NiPd2VGe2 (P-4m2, #115)
functional: HSE06
theoretical band gap Eg: 0.00 eV

TiInAgCu2Se4 (P-42m, #111)
functional: M06-SX
theoretical band gap Eg: 2.16 eV

tricopper silicide (Pm-3m, #221), (111) slab, thickness t = 8.3 Å
functional: HSE06
theoretical band gap Eg: 0.00 eV

RhRu3Zr4 (Amm2, #38)
functional: HSE06
theoretical band gap Eg: 0.00 eV